Simulation summary

DFT-LDA predicts that Au3In (space group Pm-3m) has a formation energy of -0.12 eV per atom.
SevenNet-0 (machine-learned potential) predicts that CaFe2Al3 (space group P4/mmm) has a formation energy of -0.17 eV per atom.
DFT (PBEsol) predicts that Ga4B3As7 (space group R3m) has a formation energy of 0.01 eV per atom.
MACE-MPA-0 (machine-learned potential) predicts that Ga3AlN3As (space group P3m1) has a formation energy of -0.38 eV per atom.